Calculated properties

Q: What does r²SCAN give for the point defect Al_B in B2Ti (space group P6/mmm, no. 191) (remark: not checked against measurements; may not be converged with the cell's size)?
A: The solution energy (against bulk Al and bulk B) is 4.69 eV.

Task: estimate the PBEsol on rescaled RPBE geometries result for Cl trapped at a vacancy in Ni (space group Fm-3m) (ferromagnetic, Cl next to 12 Ni, including the vacancy's formation, Cl taken from HCl with release of H2) (remark: not checked against measurements).
Answer: solution energy (without zero-point energy) 3.00 eV and solution energy (with zero-point energy from RPBE) 2.97 eV

Task: estimate the HSE06 on r2SCAN geometries result for a single In interstitial in borosilicate glass containing four B per 15 Si atoms (net charge +2, Fermi energy at midgap, cell average over ground-state sites) (remark: not checked against measurements; the glass is a bond-switching model).
Answer: solution energy (against a free In atom) 1.33 eV

Q: What does PBE0-D3(BJ) on r2SCAN+rVV10 geometries give for one triplet O2 molecule in organosilicate glass (SiCOH) with one methyl group to each Si (modelled as Si22C22O33H66) (at one cell's lowest site, centred 2.45 Å from the nearest atom of the undisturbed glass, closest contact O to H 2.72 Å) (remark: not checked against measurements; the glass is a bond-switching model; the search can miss sites where the gas takes an electron or reacts)?
A: The solution energy (from the free gas, negative if bound) is -0.16 eV.

Task: estimate the r2SCAN+rVV10 result for one CH4 molecule in amorphous SiCN:H dielectric whose H atomic fraction is 39% (represented by Si36N22C28H54) (energetically preferred site in one glass model, centered 2.17 Å from the nearest atom of the unperturbed network, closest approach H–H at 2.11 Å) (remark: not checked against measurements; the glass is a bond-switching model).
Answer: solution energy (from the free gas, negative if bound) -0.20 eV and zero-point correction to the solution energy 0.06 eV

Q: What does RPBE on rescaled r2SCAN geometries give for S at a vacancy trap on the Ru sublattice of RuSi (space group Pm-3m, no. 221) (6 Si and 2 Ru around S, counting Ru vacancy formation relative to pure Ru, S supplied by H2S with loss of H2) (remark: not checked against measurements)?
A: The solution energy (without zero-point energy) is 4.99 eV and the solution energy (with zero-point energy from r2SCAN) is 4.91 eV.

Q: What does r²SCAN give for the point defect Cu_W in CW (space group P-6m2, no. 187) (remark: not checked against measurements)?
A: The solution energy (against bulk Cu and bulk W) is 4.64 eV.

Task: estimate the RPBE on r2SCAN geometries result for Rh on Al's site in CuAl2 (space group I4/mcm) (remark: not checked against measurements).
Answer: solution energy (against bulk Rh and bulk Al) -0.52 eV

Task: estimate the rev-vdW-DF2 on r2SCAN+rVV10 geometries result for one Xe atom in amorphous SiCN:H dielectric whose H atomic fraction is 21% (represented by Si46N32C26H28) (min.-energy site, 1 cell, d(center–nearest atom) = 2.22 Å in pristine glass, min. contact d(Xe···H) = 2.30 Å) (remark: not checked against measurements; the glass is a bond-switching model).
Answer: solution energy (from the free gas, negative if bound) 1.00 eV

Task: estimate the optB86b-vdW on r2SCAN geometries result for the point defect Co_Ti in CTi (space group Fm-3m, no. 225) (remark: not checked against measurements).
Answer: solution energy (against bulk Co and bulk Ti) 4.17 eV

Q: What does optB86b-vdW on r2SCAN geometries give for Cu on Ti's site in RuTi (space group Pm-3m) (rich limits set by the pure elements or spontaneous vacancies, ignoring other compounds) (remark: not checked against measurements; may not be converged with the cell's size)?
A: The solution energy (Ru-rich, Cu from bulk Cu) is 0.13 eV and the solution energy (Ti-rich, Cu from bulk Cu) is 1.66 eV.

Task: estimate the r²SCAN result for Cu on N's site in Nb2N (space group P-31m) (the lowest of the inequivalent sites) (remark: not checked against measurements).
Answer: solution energy (against bulk Cu and N2) 6.09 eV

Task: estimate the r2SCAN on r2SCAN+rVV10 geometries result for one Ne atom in Si2N2O (amorphous) (min.-energy site, 1 cell, d(center–nearest atom) = 3.19 Å in pristine glass, min. contact d(Ne···O) = 3.19 Å) (remark: not checked against measurements; a learned potential made the glass).
Answer: solution energy (from the free gas, negative if bound) -0.08 eV

Task: estimate the PBEsol on r2SCAN geometries result for the point defect Mn_Sc in Al3Sc (space group Pm-3m, no. 221) (rich conditions defined by equilibrium with the elemental solids or by vacancy formation energies falling to zero, other intermetallic or compound phases disregarded) (remark: not checked against measurements).
Answer: solution energy (Al-rich, Mn from bulk Mn) 0.27 eV and solution energy (Sc-rich, Mn from bulk Mn) 2.16 eV

Task: estimate the PBEsol on rescaled r2SCAN geometries result for N at a vacancy trap on the Al sublattice of AlIr (space group Pm-3m, no. 221) (vacancy creation plus N insertion beside 3 Al and 2 Ir, NH3 dissociating to supply N and give off H2, removed Al at the pure element's chemical potential) (remark: not checked against measurements; the real crystal is probably full of vacancies, unlike this ideal one).
Answer: solution energy (without zero-point energy) 5.63 eV and solution energy (with zero-point energy from r2SCAN) 5.24 eV

Q: What does rev-vdW-DF2 on r2SCAN+rVV10 geometries give for one N2 molecule in carbon-doped oxide (SiCOH) with two CH3 for every three Si (amorphous Si27C18O45H54 model) (min.-energy site, 1 cell, d(center–nearest atom) = 2.66 Å in pristine glass, min. contact d(N···H) = 2.67 Å) (remark: not checked against measurements; the glass is a bond-switching model)?
A: The solution energy (from the free gas, negative if bound) is -0.14 eV.